{"compound": "Si", "space_group": "P21/m", "system": "(001) surface, 15.7 Å film, hydrogen-capped", "method": "PBEsol", "E_surf with the bulk solid and H2 molecules as reference states [J m⁻²]": 0.178}
{"compound": "(001)-oriented orthorhombic SnGe3 surface", "space_group": "Cmcm, no. 63", "system": "4.2 Å film, hydrogen-capped", "method": "HSE06", "remark": "doubtful: it includes the strain energy of another functional's geometry", "E_surf with the bulk solid and H2 molecules as reference states [J m⁻²]": 0.304}